Simulation summary

the LaRhIn (10-10) surface in P-62m, #189 (t<sub>film</sub> = 6.5 Å) was studied in r2SCAN+D3(BJ), where its workfunction equals 2.75 eV.

Within GGA-PBEsol, the Au<sub>8</sub>Ag<sub>3</sub>Ga<sub>2</sub> (110) surface in Cmmm, #65 (t<sub>film</sub> = 13.9 Å) is found to have a workfunction of 4.74 eV.

The (11-20) surface of ZrTi2Pt3Si3 in P3m1 (4.2 Å film) was studied in TM, where its workfunction equals 3.83 eV.

the HfTa<sub>5</sub>W<sub>6</sub> (001) surface in Immm, #71 (t<sub>film</sub> = 20.5 Å) was studied in GGA-PBEsol, where its workfunction equals 4.89 eV.

the TiW<sub>3</sub>N<sub>4</sub> (100) surface in Imm2, #44 (t<sub>film</sub> = 4.3 Å) was studied in HSE12s, where its workfunction equals 4.14 eV.

A (110)-oriented surface of disilicon carbide (Si<sub>2</sub>C) in I4<sub>1</sub>/amd, #141 (t<sub>film</sub> = 5.7 Å) was studied in DFT-LDA, where its workfunction equals 5.08 eV.

the NbNiGe (001) surface in I4/mmm, #139 (t<sub>film</sub> = 19.3 Å) was studied in r2SCAN-L, where its workfunction equals 3.32 eV.

The (100) surface of TaSi2C3 in I-4m2 (4.8 Å film) was studied in r²SCAN, where its workfunction equals 4.54 eV.

Within WC, a slab cut parallel to the (110) plane of OsAl (ca. 11 Å thick, outermost osmium exchanged for iron) is found to have a workfunction of 4.73 eV.

the Ti<sub>3</sub>Pd<sub>4</sub> (001) surface in I4/mmm, #139 (t<sub>film</sub> = 10.2 Å) was studied in rev-vdW-DF2, where its workfunction equals 3.18 eV.

Within HSE, the (100) surface of Y3Pd2 in P4/mbm (3.8 Å film) is found to have a workfunction of 3.10 eV.

A slab cut parallel to the (10-10) plane of Mn<sub>2</sub>AlO<sub>6</sub> (thickness ≈ 8 Å, indices referred to the ordered cell, Fe substituted for the outermost Mn) was studied in GGA-PBEsol, where its workfunction equals 6.31 eV.

Within mBEEF, a slab cut parallel to the (010) plane of Ca<sub>2</sub>Pt<sub>2</sub>Cd (ca. 9 Å thick, outermost platinum exchanged for gold) is found to have a workfunction of 3.99 eV.

the PdAu<sub>3</sub>In<sub>3</sub>Sn<sub>3</sub> (11-20) surface in P3m1, #156 (t<sub>film</sub> = 8.9 Å) was studied in HISS, where its workfunction equals 4.44 eV.

Within HSE, a slab cut parallel to the (11-20) plane of RbPdF<sub>6</sub> (thickness ≈ 8 Å, indices referred to the ordered cell, Cl substituted for the outermost F) is found to have a workfunction of 7.59 eV.

Within GGA-PBEsol, the ZrTaSi (001) surface in I4/mmm, #139 (t<sub>film</sub> = 14.6 Å) is found to have a workfunction of 3.18 eV.

A slab cut parallel to the (11-20) plane of TaWC<sub>2</sub> (ca. 7 Å thick, outermost tantalum exchanged for molybdenum) was studied in r²SCAN, where its workfunction equals 4.53 eV.

Within DFT-LDA, the Sc<sub>2</sub>BiSbO<sub>8</sub> (100) surface in Cmmm, #65 (t<sub>film</sub> = 10.0 Å) is found to have a workfunction of 7.56 eV.

The (010) surface of Ti3VC2N2 in Cm (7.4 Å film) was studied in HSE, where its workfunction equals 3.54 eV.

the ScFeC<sub>2</sub> (100) surface in P4/nmm, #129 (t<sub>film</sub> = 9.9 Å) was studied in r2SCAN+rVV10, where its workfunction equals 3.67 eV.

Within r2SCAN+D3(BJ), a 2D sheet of Ni<sub>5</sub>AlSe<sub>2</sub> in I4/mmm, #139 (thickness of 2 layers) is found to have a workfunction of 4.91 eV.

the Sc<sub>3</sub>Ru<sub>2</sub>Au (110) surface in P4/mmm, #123 (t<sub>film</sub> = 9.2 Å) was studied in r²SCAN, where its workfunction equals 4.03 eV.

the HfTiGe<sub>4</sub> (110) surface in C2/m, #12 (t<sub>film</sub> = 5.9 Å) was studied in optB88-vdW, where its workfunction equals 4.13 eV.

the Sn<sub>2</sub>HgBi<sub>2</sub> (001) surface in P-1, #2 (t<sub>film</sub> = 11.5 Å) was studied in HSE12, where its workfunction equals 4.17 eV.

Within r²SCAN, the (111) surface of Ca6Mg2O in Fm-3m (17.5 Å film) is found to have a workfunction of 3.44 eV.

Within HSE, the LaCoPdP<sub>2</sub> (110) surface in P4/nmm, #129 (t<sub>film</sub> = 8.2 Å) is found to have a workfunction of 4.06 eV.

the LaIrAl (010) surface in Pnma, #62 (t<sub>film</sub> = 6.4 Å) was studied in r²SCAN, where its workfunction equals 3.17 eV.

the Sc<sub>5</sub>RhGa<sub>4</sub> (110) surface in P4/mmm, #123 (t<sub>film</sub> = 9.3 Å) was studied in r²SCAN, where its workfunction equals 3.81 eV.

Within GGA-PBEsol, the Sr<sub>2</sub>N<sub>2</sub>Cl (010) surface in C2/c, #15 (t<sub>film</sub> = 6.1 Å) is found to have a workfunction of 1.76 eV.

Within r²SCAN, a slab cut parallel to the (001) plane of Ca<sub>4</sub>LaSe<sub>5</sub> (thickness ≈ 15 Å, indexed as {100} in the underlying cubic cell, Zn substituted for the outermost Ca) (remark: doubtful) is found to have a workfunction of 5.19 eV.

Within r2SCAN+SOC, the ScAuCuGa (110) surface in F-43m, #216 (t<sub>film</sub> = 6.7 Å) is found to have a workfunction of 4.12 eV.

The (001) surface of IrRh2 in I41/amd (5.7 Å film) was studied in r²SCAN, where its workfunction equals 5.17 eV.